Simulation summary

At the HSE06 level, neutral V_Ge (next to 2 Ge and 2 Si) in Si3Ge2Sn (P1) (48 atoms per supercell) shows a calculated HOMO-LUMO gap of 0.000 eV.

At the r²SCAN+rVV10 level, an ultrathin sheet of tungsten telluride (P-6m2) (1L) (remark: doubtful) shows a harmonic mean of the directional hole effective masses of 0.390 m_e.

At the MACE-MPA-0 (machine-learned potential) level, BaSrLaFeO6 (F-43m) (remark: not the ground state) shows a Θ_D (elastic) of 363.4 K.

According to PBEsol, Co substituting for Ru (next to 7 Ru and 6 Si) in Ru5Si3 (Pbam) (1 in 20) has a density of states within about 0.4 eV of the Fermi energy of 0.760 states/eV per atom.

According to PBEsol, Rb2Li2ZnCdSe4 (C222) has a mean separation ⟨d⟩ between cadmium and its 4 closest neighbors of 2.665 Å.

At the HSE06 level, S substituting for O in MgLa2YO (P4/mmm) (1 in 6) shows a density of states within about 0.4 eV of the Fermi energy of 0.711 states/eV per atom.

At the PBEsol level, neutral Pt_i in Sc6PtBi2 (P31m) (27-atom cell, μ_i = μ_i(pure element)) shows a formation energy E_f of -0.64 eV.

At the HSE12s level, neutral V_Au (site 1 of 2) in Sr2Au3Bi (Fmmm) (36 atoms per supercell) shows a density of states within about 0.4 eV of the Fermi energy of 0.247 states/eV per atom.

According to MACE-MPA-0 (machine-learned potential), the (010) surface of ScCoP (Pnma) (3.7 Å thick layer) has a surface energy per unit area of 1.81 J/m2.

At the HSE06 level, neutral V_Ga (site 3 of 5) in Ga5P2AsSb2 (C2) (30 atoms per supercell) shows a calculated HOMO-LUMO gap of 0.000 eV.

According to SCAN, Al_Ge (site 9 of 9) in Sn7Ge9 (P1) (1 of 18 replaced) has a calculated HOMO-LUMO gap of 0.000 eV.

At the r²SCAN level, neutral Zr_Nb in ZrNb2P (Cmcm) (24 atoms per supercell) shows a density of states within about 0.4 eV of the Fermi energy of 0.527 states/eV per atom.